Calculated properties

Crystal, Case, Method, Remark, "log10(reaction probability per collision from the gas) at 300 °C, site blocking by the layer ignored"
dissociation of adsorbed CH3CH(CH3)OH into adsorbed CH3C(CH3)OH and H on Cl-precovered Rh(111) (6.0 Cl atoms per nm²), 1.01 nm² surface supercell, harmonic transition-state theory on RPBE//rev-vdW-DF2, "the barrier may be too high, as the path starts above the reactants' lowest state; the barrier may be too low, as DFT didn't follow the whole path; any barrier to entering the layer is left out; may be too fast, as any rise to the separated fragments isn't counted", -15.0
the reaction Ru(cymene)(chd)* → Ru(cyclo[CH2CHCHCHCHCH])(cymene)* + H* on Ru(0001) precovered with 5.7 CO per nm², "1.59 nm² cell, chd: 1,3-cyclohexadiene, cymene: p-cymene", harmonic transition-state theory on RPBE//rev-vdW-DF2, "any barrier to entering the layer is left out; may be too fast, as any rise to the separated fragments isn't counted", -23.6
the reaction CH3CH2OH* → CH3CH2O* + H* on Mo(110) precovered with 2.9 (CH3)3CN per nm², 1.75 nm² cell, harmonic transition-state theory on rev-vdW-DF2, this method missed its lab check on clean surfaces' barriers; any barrier to entering the layer is left out, -1.7